Computed values

cubic C (Fd-3m, no. 227), Be_C-Be_C associate, charge +1, spin 1/2, about Cs symmetry, nucleus: C with 4 C at 1.54 Å, 2.45 Å from the atom with the most spin, mean of 2 alike; DD-PBE0 on HSE06 geometries; isotropic ¹³C hyperfine coupling constant: 13.1 MHz; dipolar part of the ¹³C hyperfine interaction, (A∥ − A_iso)/2: 4.33 MHz; net unpaired spin inside the atomic Voronoi polyhedron: 0.029 electrons
4H-SiC (P63mc), Be on Si's site next to interstitial H, 4H polytype, charge 0, spin 1/2, on the quasi-cubic site of Si, about C1 symmetry, nucleus: C with 3 Si at 1.86 to 1.87 Å and 1 Be at 1.93 Å, with the most spin; PBEsol on HSE06 geometries; isotropic ¹³C hyperfine coupling constant: 12.9 MHz; dipolar part of the ¹³C hyperfine interaction, (A∥ − A_iso)/2: 15.7 MHz; net unpaired spin inside the atomic Voronoi polyhedron: 0.159 electrons